DFT results

At the HSE06 level, Zr on Si's site next to interstitial Li in α-quartz SiO2 in P3221 (in its lowest form at each charge) (remark: not checked against measurements) shows a transition level above valence band (+1/0) of 6.00 eV, a pressure coefficient of the transition level's height above the valence band (+1/0) of 168 meV/GPa and a pressure coefficient of the transition level's depth below the conduction band (+1/0) of -63 meV/GPa.
At the r2SCAN level, the Ti-P pair (Ti on Mo's site and P on Mo's site) in Mo in Im-3m (108-site supercell, 4.46 Å apart, on lattice sites 4.46 Å apart, sharing 2 host neighbours) (remark: this method missed its lab check on indium's pairs in Cu and Ag) shows a binding energy (positive if they attract) of -0.020 eV.
According to PBEsol, the band of the antisymmetric C-H stretch of CH3 bonded to Si (6 modes per cell) at the reacting site before the step O-SiMe3* + AlMe3 → O-AlMe2* + SiMe4 (earlier: SiMe3(NMe2) binds at O-H and loses NMe2 as HNMe2) on hydroxylated (0001) surface of α-Al2O3 at a bridging OH coverage of 15.3 nm⁻² (1.4 nm² per periodic cell) has a mean length of the stretching bonds of 1.105 Å.
According to HSE06 (partly with r2SCAN force constants) + T-matrix and Boltzmann transport, Cd_Ga in monoclinic Ga2O3 (q = -1 defect on the Ga(oct) site, excl. free-carrier scattering, directional avg.) (remark: the same calculation in r2SCAN missed its lab check on dopants that give free carriers; the defect's scattering is probably a little low) has a lattice thermal conductivity at 300 K (1e17 defects/cm³) of 16.2 W/(m K), a lattice thermal conductivity at 300 K (1e18 defects/cm³) of 16.2 W/(m K), a lattice thermal conductivity at 300 K (1e19 defects/cm³) of 15.9 W/(m K), a lattice thermal conductivity at 300 K (1e20 defects/cm³) of 13.7 W/(m K) and a lattice thermal conductivity at 300 K (1e21 defects/cm³) of 8.52 W/(m K).
According to HSE06 ΔSCF on r2SCAN+rVV10 geometries, a C atom (in C11H24HfN3; bonded to H, 2 C and Hf; one of 5 alike) of reacted HfCp(NMe2)3 (turned into C11H24HfN3 (with H from the slab, on Hf and O)) on hydroxylated monoclinic HfO2(001), with 7.6 bridging OH per nm² (coverage 0.95 per nm²) (remark: not checked against measurements; other products may be lower) has a core-level C 1s binding-energy shift (relative to C bonded to H, 2 C and Hf in gaseous HfCp(NMe2)3) of 0.13 eV.
At the RPBE//rev-vdW-DF2 level, the reaction Al(Me-amd)I2* → AlI2* + Me-amd* on Al/Cu-terminated η2-CuAl(001) (axes b < c < a) (Me-amd: N,N'-dimethylacetamidinate) shows an activation barrier from the adsorbed reactant of 0.22 eV and an energy of the transition state relative to the gas-phase reactant of -0.44 eV.
At the r2SCAN with semicore states level, an In atom (bonded to 6 O at 2.07 to 2.58 Å) in amorphous In-Ga-Zn oxide (In:Ga:Zn = 5:1:6) (defect-free, quenched sample 6) (remark: such values missed their lab check, which had only other elements; a learned potential made the glass) shows a quadrupole coupling C_Q of ¹¹⁵In of 271 MHz.
At the rev-vdW-DF2 level, an ordered monolayer of the thiol C6H6S (R-SH → RS* + ½ H2, R = phenyl) on bare (111)-oriented iridium surface (5.24 molecules per square nanometre, with 2 in the computational cell) (remark: not checked against measurements; a thicker slab probably binds a little more strongly) shows a reaction energy per molecule (from the uncoated surface and the gas, negative if favourable) of -1.59 eV and a reaction energy per area (from the uncoated surface and the gas, negative if favourable) of -8.3 eV/nm².
At the r2SCAN+rVV10//rev-vdW-DF2 level, the reaction CH3NH2* → CH2NH2* + H* on Al-terminated D023-ZrAl3(110) (remark: not checked against measurements) shows a reaction energy (each species adsorbed separately) of -0.12 eV.
According to HSE06, Ga on Si's site next to a vacancy of C in 4H-SiC in P63mc (in its lowest form at each charge) (remark: not checked against measurements) has a change in formation energy at a hydrostatic volume change of -1.5% (charge -1, Fermi level at the valence band top) of 27 meV, a change in formation energy at a hydrostatic volume change of +1.5% (charge -1, Fermi level at the valence band top) of -37 meV, a change in formation energy at -2% biaxial strain in the (001) plane (charge -1, Fermi level at the valence band top) of -230 meV, a change in formation energy at +2% biaxial strain in the (001) plane (charge -1, Fermi level at the valence band top) of -239 meV, a change in formation energy at -1% strain under uniaxial stress along [100] in the most favourable orientation (charge -1, Fermi level at the valence band top) of -150 meV and a change in formation energy at +1% strain under uniaxial stress along [100] in the most favourable orientation (charge -1, Fermi level at the valence band top) of -123 meV.
At the r2SCAN+rVV10 level, AbBcA BaCcB-stacked bilayer In2S3 (α-In2Se3 structure) with the tetrahedral sides facing outward (under 2 GPa of vertical compressive stress, atomic planes lettered upward, capitals mark anions) (remark: not checked against measurements; a layer's own planes slip at some shifts, so it may keep its form only by symmetry) shows an interlayer spacing between the facing atomic planes of 2.718 Å, an electrostatic potential step (vacuum above minus below) of 2.0 mV, an interlayer shear mode of rigid layers of 21.3 cm-1, an interlayer breathing mode of rigid layers of 36.8 cm-1, a mean electrostatic potential at the upper layer's atoms minus the lower's of 1.2 mV and an electron transfer from the lower layer to the upper of -0.68 ×10¹² cm⁻².
At the HSE06 on r2SCAN geometries level, interstitial H at the P core of the perfect 60° dislocation in InP in No. 216 (Burgers vector 1/2⟨110⟩, line along ⟨110⟩, glide plane (111), core structure: glide set, with a 5/7 ring and a single period, one defect per 16.7 Å of line) (remark: the same calculation in r2SCAN missed its lab check in Si; includes the potential of a charged line, which depends on the cell) shows a binding energy to the dislocation (positive if they attract, Fermi level 0.81 eV above the valence band) of 1.51 eV and a binding energy to the dislocation (positive if they attract, Fermi level 1.2 eV above the valence band) of 1.51 eV.